First-principles data

crystal  case  method  remark  ZPE-uncorrected reaction energy (electronic energies only) [eV]  free energy of reaction, ΔG_r, at 200 °C and a partial pressure of 1 bar for each gas [eV]  free energy of reaction, ΔG_r, at 300 °C and a partial pressure of 1 bar for each gas [eV]  free energy of reaction, ΔG_r, at 400 °C and a partial pressure of 1 bar for each gas [eV]
reaction Ir(acac)(CO)2(g) + 9/2 O2(g) → Ir(s) + 6 CO2(g) + CO(g) + 7/2 H2(g)  acac: acetylacetonate  rev-vdW-DF2  this method missed its lab check, putting depositions too far uphill  -16.91  -20.35  -20.94  -21.53
reaction Rh(C2H4)2Cp(g) + 20 O3(g) → Rh(s) + 9 CO2(g) + 9/2 H2(g) + 20 O2(g) + 2 H2O(g)  -  optB88-vdW//rev-vdW-DF2  this method missed its lab check, putting depositions too far uphill  -68.49  -78.33  -80.30  -82.23
reaction Ru(cod)(CO)3(g) + 22 O3(g) → Ru(s) + 8 CO2(g) + 3 CO(g) + 22 O2(g) + 6 H2O(g)  cod: 1,5-cyclooctadiene  r²SCAN+rVV10//rev-vdW-DF2  this method missed its lab check, putting depositions too far uphill  -82.20  -93.31  -95.65  -97.95
reaction Ni(iPr-dad)2(g) + 2 SiH4(g) → NiSi2(s) + iPr-dad(g) + CH3CHCH2(g) + CH2CCH2(g) + 2 HCN(g) + 6 H2(g)  iPr-dad: 1,4-diisopropyl-1,4-diazabutadiene  optB88-vdW//rev-vdW-DF2  this method missed its lab check, putting depositions too far uphill  5.30  -1.29  -2.46  -3.65
reaction Nb(N(CH3)2)5(g) + 15/2 SiH2I2(g) → NbSi2(s) + 2 SiI4(g) + 7/2 SiI2(g) + 5 HCN(g) + 10 H2(g) + 5 CH4(g)  -  optB88-vdW//rev-vdW-DF2  this method missed its lab check, putting depositions too far uphill  9.69  -2.82  -5.08  -7.35
reaction MoOCl4(g) + 5 BH3(g) → Mo(s) + 4 BH2Cl(g) + BH2OH(g) + 2 H2(g)  -  RPBE//rev-vdW-DF2  this method missed its lab check, putting depositions too far uphill  -4.15  -4.77  -4.90  -5.04
reaction Rh(acac)3(g) + Al(CH3)3(g) → RhAl(s) + 6 C2H4(g) + 6 CO(g) + 3 H2(g)  acac: acetylacetonate  optB88-vdW//rev-vdW-DF2  this method missed its lab check, putting depositions too far uphill  9.58  -0.92  -2.82  -4.70
reaction TaCp(CO)4(g) + 2 SiH4(g) → TaSi2(s) + 5/3 CH3CHCH2(g) + 4 CO(g) + 3/2 H2(g)  -  r²SCAN+rVV10//rev-vdW-DF2  this method missed its lab check, putting depositions too far uphill  0.94  -1.85  -2.45  -3.04